Computed values

crystal  symmetry  system  method  ΔE_f [eV atom⁻¹]  measured
Zr-Ir-Zn compound ZrIrZn  Pnma, #62  -  r2SCAN  -0.72  -
strontium indium ruthenium oxide (Sr2InRuO6)  P21/c, #14  -  r2SCAN  -2.22  -
manganese germanide (Mn5Ge3)  P63/mcm, #193  -  r2SCAN+rVV10  -0.22  -
cubic spinel cobalt ferrite  -  -  r2SCAN+U  -1.59  formation enthalpy = -1087.8 kJ/mol
barium yttrium palladium oxide (BaY2PdO5)  P4/mbm, #127  -  r2SCAN  -2.96  -
lanthanum iron nitride (La2FeN3)  Immm, #71  -  r2SCAN+rVV10  -1.27  -
strontium calcium silicide (SrCaSi)  Pnma, #62  -  r2SCAN+rVV10  -0.56  -
ZrGeTe3  Pnma, #62  -  r2SCAN+rVV10  -0.62  -
lead copper oxide (PbCu2O2)  C2/c, #15  -  HSE06  -0.72  -
SmFe2SiC  Cmcm, #63  -  r2SCAN  -0.40  -
Ba-Ag compound BaAg2  P6/mmm, #191  -  r2SCAN  -0.28  -
KGaSi2O6  I41/a, #88  -  r2SCAN+rVV10  -2.74  -
CdI2-type germanium(II) iodide  P-3m1, #164  -  r2SCAN+rVV10  -0.31  formation enthalpy = -92 kJ/mol (298 K)
potassium magnesium tin phosphide (K2Mg3SnP4)  C222, #21  -  HSE06  -0.59  -
magnesium beryllium tin telluride (Mg8Be7SnTe16)  P1, #1  nonmagnetic calculation  HSEsol  -0.66  -
La6PtAg5  Cmmm  -  r2SCAN  -0.42  -